Computed values

At the HSE level, the point defect V(N)^0 (next to 2 Al and 2 Ga) in Ga3Al5N4P4 in Pm, No. 6 (supercell of 32 atoms) shows a calculated gap between filled and empty levels of 0.000 eV.
According to GGA-PBEsol, Mg6LaCu2 in P4/mmm, No. 123 has a bulk modulus of 48 GPa.